DFT results

* LiCrRu2(110) surface [Fm-3m, #225], 4.1 Å thick film: MACE-MPA-0 (machine-learned potential) surface energy 1.73 J/m2